DFT results

CsSrI3 in Cmcm / SG4 / direction-averaged optical dielectric constant: 3.353 / static refractive index n(0) averaged over directions: 1.831
CdMg2O3 in Immm / DFT-PBEsol / direction-averaged optical dielectric constant: 4.245 / static refractive index n(0) averaged over directions: 2.060
ordered LiBaSb0.5As0.5 in P-6m2 / DFT-PBEsol (remark: doubtful) / direction-averaged optical dielectric constant: 10.39 / average κL at 300 K: 1.820 W/m-K / phonon thermal conductivity κph in the plane normal to c at 300 K: 1.876 W/m-K / lattice thermal conductivity in the c direction at 300 K: 1.708 W/m-K / isotopically pure lattice thermal conductivity κ_pure at 300 K, averaged over x, y and z: 1.844 W/m-K / static refractive index n(0) averaged over directions: 3.224
Tl3RbSi2Se6 in P1 / DFT-PBEsol / direction-averaged optical dielectric constant: 7.463 / static refractive index n(0) averaged over directions: 2.732
ordered Ba0.5Sr0.5SO3 in R-3 / r2SCAN+D4 / direction-averaged optical dielectric constant: 2.789 / static refractive index n(0) averaged over directions: 1.670 / extraordinary minus ordinary refractive index: -0.076
TlKI2 in R3m / DFT (r2SCAN) / direction-averaged optical dielectric constant: 3.664 / static refractive index n(0) averaged over directions: 1.914 / extraordinary minus ordinary refractive index: -0.006
AgInAt4 in I-4 / r2SCAN+D4 / direction-averaged optical dielectric constant: 4.970 / static refractive index n(0) averaged over directions: 2.229
NaLiAu2F8 in C2/m / DFT (r2SCAN) / direction-averaged optical dielectric constant: 2.421 / static refractive index n(0) averaged over directions: 1.556
calcium thiosilicate in Ama2 / r2SCAN+D3(BJ) / direction-averaged optical dielectric constant: 4.666 / static refractive index n(0) averaged over directions: 2.160
ordered ZnGe0.5Si0.5Sb0.5P1.5 in P1, lattice fixed to that of Zn2SnSiSbP3 / DFT (r2SCAN) (remark: doubtful) / direction-averaged optical dielectric constant: 12.18 / static refractive index n(0) averaged over directions: 3.490
Sb2Te5 in Fdd2 / DFT-PBEsol (remark: doubtful) / direction-averaged optical dielectric constant: 20.41 / static refractive index n(0) averaged over directions: 4.518
magnesium telluride in P42/mnm, under 0.5 GPa pressure / DFT-PBEsol / direction-averaged optical dielectric constant: 5.359 / static refractive index n(0) averaged over directions: 2.315 / extraordinary minus ordinary refractive index: 0.000
lithium gallium selenide in P-4m2 / DFT-PBEsol (remark: doubtful) / direction-averaged optical dielectric constant: 6.168 / static refractive index n(0) averaged over directions: 2.483
NbLaBa2O6 in R-3, (0001) in-plane biaxial strain of -0.8% / GAM / direction-averaged optical dielectric constant: 4.804 / static refractive index n(0) averaged over directions: 2.192 / extraordinary minus ordinary refractive index: -0.023
MgAl2S4 in P-42m / DFT (r2SCAN) / direction-averaged optical dielectric constant: 4.191 / static refractive index n(0) averaged over directions: 2.047 / extraordinary minus ordinary refractive index: -0.070
KInSiGeO6 in C2 / DFT (r2SCAN) / direction-averaged optical dielectric constant: 3.088 / static refractive index n(0) averaged over directions: 1.757
Ca3SbBr3 in Pm-3m / DFT-PBEsol / direction-averaged optical dielectric constant: 5.337 / static refractive index n(0) averaged over directions: 2.310 / extraordinary minus ordinary refractive index: 0.000
HfSrF6 in Fm-3m, lattice fixed to that of CaHfF6 / DFT (LDA) / direction-averaged optical dielectric constant: 1.969 / static refractive index n(0) averaged over directions: 1.403 / extraordinary minus ordinary refractive index: 0.000
MgIn2HfO6 in R3 / DFT-PBEsol / direction-averaged optical dielectric constant: 4.504 / static refractive index n(0) averaged over directions: 2.122 / extraordinary minus ordinary refractive index: -0.068
MgCaSr2O4 in Cmmm / DFT-PBEsol / direction-averaged optical dielectric constant: 3.887 / static refractive index n(0) averaged over directions: 1.972
SrAl2SnO6 in R-3 / DFT-PBEsol / direction-averaged optical dielectric constant: 3.174 / static refractive index n(0) averaged over directions: 1.782 / extraordinary minus ordinary refractive index: -0.104
silica in P6322, shear strain of +1.12% between the [11-20] and [1-100] directions / DFT-PBEsol (remark: doubtful: the cells may differ in a second way, such as a distortion that only some of them made, so their differences needn't come from the stated change) / direction-averaged optical dielectric constant: 2.178 [experimental value: unstrained SiO2 (phase not stated): electronic permittivity = 2.3 (from n squared)]
Cs2Sb2STe3 in P1 / AK13 / direction-averaged optical dielectric constant: 5.003 / static refractive index n(0) averaged over directions: 2.237
B3 magnesium selenide / DFT (LDA) / direction-averaged optical dielectric constant: 4.819 / static refractive index n(0) averaged over directions: 2.195 / extraordinary minus ordinary refractive index: 0.000 [experimental value: MgSe (phase not stated): refractive index = 2.44 (at 589 nm); MgSe (rock-salt, Fm-3m): electronic permittivity = 5.95]
PbIn2ICl5 in P1 / DFT (r2SCAN) / direction-averaged optical dielectric constant: 3.994 / static refractive index n(0) averaged over directions: 1.998
Rb4HCl3 in Cmmm / DFT-PBEsol / direction-averaged optical dielectric constant: 2.498 / static refractive index n(0) averaged over directions: 1.580
AgNaO2 in C2/c / AK13 / direction-averaged optical dielectric constant: 4.300 / static refractive index n(0) averaged over directions: 2.074
BiInO3 in Pnma / DFT (r2SCAN) / direction-averaged optical dielectric constant: 5.698 / static refractive index n(0) averaged over directions: 2.387
SrGe2S3 in P-3m1 / DFT (LDA) (remark: doubtful) / direction-averaged optical dielectric constant: 13.24 / static refractive index n(0) averaged over directions: 3.638
ordered Mg0.2Zn0.8Se0.2Te0.8 in R3m / DFT-PBEsol (remark: doubtful) / direction-averaged optical dielectric constant: 8.161 / static refractive index n(0) averaged over directions: 2.857
digallium pentatelluride in I4/m / DFT-PBEsol (remark: doubtful) / direction-averaged optical dielectric constant: 17.40 / static refractive index n(0) averaged over directions: 4.171
potassium niobate in Amm2, (010) in-plane biaxial strain of +1.6% / DFT (LDA) / direction-averaged optical dielectric constant: 5.326 / static refractive index n(0) averaged over directions: 2.308 [experimental value: unstrained KNbO3 (Amm2): electronic permittivity = 4.69, refractive index = 2.3]